* monoclinic HfO2 (P21/c), interstitial Co, net spin 2 μB at charge +1 and 1 μB at charge 0, in a metastable form at charge 0: HISS (remark: such values missed their lab check) reorganisation energy λ for q = +1, starting at the q = 0 equilibrium geometry 1.11 eV, S (q = +1, from the q = 0 geometry) 44, effective phonon energy at charge +1, +1/0 configuration coordinate 20 meV, reorganisation energy λ for q = 0, starting at the q = +1 equilibrium geometry 1.06 eV, S (q = 0, from the q = +1 geometry) 38, effective phonon energy at charge 0, +1/0 configuration coordinate 23 meV
* wurtzite GaN, lithium–hydrogen complex (Li_{Ga}–H_{i}), total magnetic moment 1 μB for q = 0 and 0 μB for q = -1: r2SCAN (remark: from an extrapolated curve; such values missed their lab check) reorganisation energy λ for q = 0, starting at the q = -1 equilibrium geometry 0.19 eV, S (q = 0, from the q = -1 geometry) 3.2
* 4H-CSi, iridium interstitial (Ir_{i}), total magnetic moment 0 μB for q = +1 and 1 μB for q = 0: r2SCAN (remark: such values missed their lab check) reorganisation energy λ for q = +1, starting at the q = 0 equilibrium geometry 0.70 eV, S (q = +1, from the q = 0 geometry) 25, effective phonon energy at charge +1, +1/0 configuration coordinate 25 meV, reorganisation energy λ for q = 0, starting at the q = +1 equilibrium geometry 0.52 eV, S (q = 0, from the q = +1 geometry) 17, effective phonon energy at charge 0, +1/0 configuration coordinate 26 meV
* diamond cubic Si, carbon–oxygen complex (C_{i}–O_{i}), total magnetic moment 1 μB for q = +1 and 0 μB for q = 0: HSE06 (remark: such values missed their lab check) reorganisation energy λ for q = +1, starting at the q = 0 equilibrium geometry 0.10 eV, S (q = +1, from the q = 0 geometry) 2.7, effective phonon energy at charge +1, +1/0 configuration coordinate 36 meV, reorganisation energy λ for q = 0, starting at the q = +1 equilibrium geometry 0.10 eV, S (q = 0, from the q = +1 geometry) 2.7, effective phonon energy at charge 0, +1/0 configuration coordinate 38 meV
* β-Ga2O3 (C2/m), As on O's site, on the O site with 4 Ga neighbours at a mean 2.01 Å, net spin 0 μB at charge +3 and 1 μB at charge +2, in a metastable form at charge +2: DD-r²SCAN (remark: it has rearranged away from the named sites; one charge is never the lowest (negative U); from an extrapolated curve; such values missed their lab check) reorganisation energy λ for q = +2, starting at the q = +3 equilibrium geometry 1.95 eV, S (q = +2, from the q = +3 geometry) 51
* InGaZnO4 (P2/m), vacancy of In next to a vacancy of O, with its cations ordered, on the In site with 6 O neighbours at a mean 2.19 Å and the O site with 3 In + 1 Zn neighbours at a mean 2.12 Å, net spin 1 μB at charge +2 and 2 μB at charge +1, in a metastable form at charge +2: HSE06 (remark: may be a broken-symmetry spin state; one charge is never the lowest (negative U); one charge would lose its carrier to a band; from an extrapolated curve; such values missed their lab check) reorganisation energy λ for q = +2, starting at the q = +1 equilibrium geometry 0.69 eV, S (q = +2, from the q = +1 geometry) 22
* monoclinic ZrO2 (P21/c), vacancy of Zr, net spin 0 μB at charge -2 and 1 μB at charge -3, in a metastable form at charge -3: HISS (remark: one charge is never the lowest (negative U); a lower electronic state was found; from an extrapolated curve; such values missed their lab check) reorganisation energy λ for q = -3, starting at the q = -2 equilibrium geometry 4.86 eV
* β-N4Si3, arsenic atom occupying a silicon lattice site (As_{Si}), total spin moment of 1 μB in the 0 charge state and 0 μB in the -1 charge state, with a metastable structure in the 0 charge state: HISS (remark: it has rearranged away from the named sites; one charge is never the lowest (negative U); such values missed their lab check) reorganisation energy λ for q = 0, starting at the q = -1 equilibrium geometry 0.99 eV, S (q = 0, from the q = -1 geometry) 12, effective phonon energy at charge 0, 0/-1 configuration coordinate 74 meV, reorganisation energy λ for q = -1, starting at the q = 0 equilibrium geometry 1.04 eV, S (q = -1, from the q = 0 geometry) 12, effective phonon energy at charge -1, 0/-1 configuration coordinate 83 meV
* sinoite (N2OSi2), nitrogen vacancy (V_{N}), total magnetic moment 0 μB for q = +1 and 1 μB for q = 0: HISS (remark: the same atoms are lower as another defect; such values missed their lab check) reorganisation energy λ for q = +1, starting at the q = 0 equilibrium geometry 1.41 eV, S (q = +1, from the q = 0 geometry) 39, effective phonon energy at charge +1, +1/0 configuration coordinate 31 meV, reorganisation energy λ for q = 0, starting at the q = +1 equilibrium geometry 1.55 eV, S (q = 0, from the q = +1 geometry) 39, effective phonon energy at charge 0, +1/0 configuration coordinate 36 meV
* zinc blende Si0.5Ge0.5, boron–vacancy complex (B_{Si}–V_{Ge}), chemically ordered alloy, total spin moment of 1 μ_B in the 0 charge state and 0 μ_B in the -1 charge state: HISS (remark: the same atoms are lower as another defect; the spin is unsure; such values missed their lab check) reorganisation energy λ for q = 0, starting at the q = -1 equilibrium geometry 0.41 eV, S (q = 0, from the q = -1 geometry) 27, effective phonon energy at charge 0, 0/-1 configuration coordinate 15 meV, reorganisation energy λ for q = -1, starting at the q = 0 equilibrium geometry 0.31 eV, S (q = -1, from the q = 0 geometry) 22, effective phonon energy at charge -1, 0/-1 configuration coordinate 14 meV
* CuAu-I ordered InGaAs2 (P-4m2), Pt on Ga's site, net spin 1 μB at charge 0 and 0 μB at charge -1: DD-r²SCAN (remark: such values missed their lab check) reorganisation energy λ for q = 0, starting at the q = -1 equilibrium geometry 0.15 eV, S (q = 0, from the q = -1 geometry) 16, effective phonon energy at charge 0, 0/-1 configuration coordinate 9 meV, reorganisation energy λ for q = -1, starting at the q = 0 equilibrium geometry 0.14 eV, S (q = -1, from the q = 0 geometry) 15, effective phonon energy at charge -1, 0/-1 configuration coordinate 9 meV
* α-quartz O2Si (P3_221, #154), hafnium–vacancy complex (Hf_{Si}–V_{O}), total magnetic moment 0 μB for q = 0 and 1 μB for q = -1: HISS (remark: the same atoms are lower as another defect; such values missed their lab check) reorganisation energy λ for q = 0, starting at the q = -1 equilibrium geometry 1.09 eV, S (q = 0, from the q = -1 geometry) 25, effective phonon energy at charge 0, 0/-1 configuration coordinate 34 meV, reorganisation energy λ for q = -1, starting at the q = 0 equilibrium geometry 1.07 eV, S (q = -1, from the q = 0 geometry) 24, effective phonon energy at charge -1, 0/-1 configuration coordinate 35 meV